DFT results

Formula; Space group; System; observed; Functional; Result
rock-salt hafnium monocarbide; -; -; Poisson's ratio 0.166 (ceramic), Debye temperature 552 K (NaCl type, from elastic constants); r²SCAN; "Poisson's ratio from the Hill-averaged bulk and shear moduli 0.189; longitudinal sound speed in the polycrystalline material 6.385 km s⁻¹; polycrystalline shear wave velocity 3.953 km s⁻¹; Debye temperature from elastic constants 560.1 K"
monoclinic In2Ga2AlP5; C2; chemically ordered, C2; -; MS2; hole effective mass mh* harmonically averaged over directions 0.259 m_e
trigonal ordered In0.5Ga0.5N; P3m1; -; -; PBE; average volume per atom 14.0 Å^3/atom
rhombohedral TaW; R-3m; -; -; PET-MAD-S 1.6 (machine-learned potential); ΔEf 0.39 eV/atom